K3CuO2 [P42/mnm, No. 136]
functional: r²SCAN
O p-orbital contribution to the top of the valence band: 48 %
Cu d-orbital contribution to the top of the valence band: 47 %

Pb2OI2 [P21/m]
functional: r2SCAN+rVV10
O p-orbital contribution to the top of the valence band: 63 %